Compound, Space group, System, Functional, Result
cubic Ag₂O, #224, under +1.2% shear between [001] and [110], MACE-MPA-0+D3(BJ) (machine-learned potential), softest optical mode frequency at q = 0 (negative if unstable) 27.06 cm^-1
Pb2ZrSnS6, Cm, -, DFT-PBEsol, formation energy per atom -0.7 eV per atom
Na₂CaSnO₄, #12, +1.6% (010) biaxial strain, DFT-PBEsol, V/N 13 Å^3/atom
InGa₂Al₂P₅, #160, -3% (112̄0) biaxial strain, DFT-PBEsol, reciprocal of the direction-averaged inverse hole effective mass 0.307 m0; strain energy 20.69 meV/atom; mean in-plane stress (negative in compression) -5.196 GPa